formula & symmetry & system & method & remark & defect formation enthalpy ΔH$_{f}$ [eV] \\
\hline
cubic Ba$_{2}$YHfO$_{6}$ & Fm-3m & neutral V$_\text{Ba}$ defect, vs. pure elements, 40 atoms/cell & vdW-DF2 & doubtful: it includes the strain energy of another functional's geometry & 8.35 \\
rhombohedral KNaHg$_{2}$Br$_{6}$ & R-3 & neutral V$_\text{Br}$ defect, vs. pure elements, 40 atoms/cell & DFT-HSE06 & doubtful: it includes the strain energy of another functional's geometry & 1.71 \\